Computed values

ωB97M-V/SMD//B3LYP-D4 run on the aqueous cleavage of the Ge-Ge bond of Ge(GeH3)3-GeH3 (a cluster model of germanium) by water (helped by NH3), 3 further explicit waters, etchant at 1 mol/L, direct path with no adduct (remark: this method missed its lab check) finished: Gibbs free energy of association of the separated reactants into the reactant complex at 25 °C = 24.1 kJ/mol, first-TS Gibbs energy measured from the separated reactants, Ge-O forms, Ge-Ge breaks and 2 H transfers, 25 °C = 135.2 kJ/mol, Gibbs free energy change from the separated reactants to the bond-cleaved intermediate bearing a new group on the central atom at 25 °C = 128.6 kJ/mol, ΔG(separated reactants → TS2) at 25 °C (H transfer) = 152.9 kJ/mol, G_rel of the product complex (25 °C, reference: infinitely separated reactants) = 55.2 kJ/mol
PBE0-D3(BJ)/SMD//B3LYP-D4 run on aqueous cleavage of the Si-O bond of SiF-O at a bridgehead of the cage Si(OSiH2O)3SiH (a cluster model of SiO2) by HF with H3O⁺, 1 M pre-complexed etchant, +3 explicit H2O, associative route (remark: this method missed its lab check) finished: Gibbs free energy of association of the separated reactants into the reactant complex at 25 °C = 35.8 kJ/mol, Gibbs energy of activation for TS1 measured from the separated reactants (Si-F formation and H transfer, 25 °C) = 73.2 kJ/mol, Gibbs free energy at 25 °C of adduct intermediate Int1 referenced to the infinitely separated reactants = 61.3 kJ/mol, relative Gibbs energy of the adduct INT2 (25 °C, separated reactants as zero) = 55.1 kJ/mol, G_rel of the product complex (25 °C, reference: infinitely separated reactants) = 14.7 kJ/mol
r2SCAN-D4/SMD//B3LYP-D4 run on Si–O bond cleavage in Si(OSiH₃)(OH)F-OSiH₃ (SiO₂ cluster model) by HF with H₃PO₄ in aqueous solution, 1 M pre-complexed etchant, +3 explicit H2O, associative route (remark: this method missed its lab check) finished: Gibbs free energy of association of the separated reactants into the reactant complex at 25 °C = 19.7 kJ/mol, Gibbs energy of activation for TS1 measured from the separated reactants (Si-F formation and H transfer, 25 °C) = 31.2 kJ/mol, ΔG(separated reactants → TS2) at 25 °C (H transfer) = 24.4 kJ/mol, relative Gibbs energy of the adduct INT2 (25 °C, separated reactants as zero) = 26.9 kJ/mol, ΔG‡ for Si-O bond cleavage via TS3 measured from the separated reactants at 25 °C = 34.8 kJ/mol, G_rel of the product complex (25 °C, reference: infinitely separated reactants) = 12.3 kJ/mol
ωB97M-V/SMD//B3LYP-D4 run on the aqueous oxidation of the Ge-Si bond of GeH(SiH3)(OH)-SiH3 (a cluster model of SiGe) by H2O2 with HCl, 3 further explicit waters, etchant at 1 mol/L, its parts already together, multistep oxidation (remark: this method missed its lab check) finished: Gibbs free energy of association of the separated reactants into the reactant complex at 25 °C = 9.4 kJ/mol, ΔG‡(TS1) relative to separated reactants (Si–O formation + 2 H transfers, 25 °C) = 78.8 kJ/mol, Gibbs free energy change from the isolated reactants to the first intermediate, in which the bond remains intact, at 25 °C = 66.6 kJ/mol, free energy of the second transition state (Ge–Si bond breaking) relative to the isolated reactants at 25 °C = 88.6 kJ/mol, G_rel of Int2 (bond cleaved without replacement, T = 25 °C, isolated reactants as zero) = 46.8 kJ/mol, Gibbs energy of the third transition state relative to the separated reactants (Ge-O forms, O-O breaks and H transfer, 25 °C) = 84.6 kJ/mol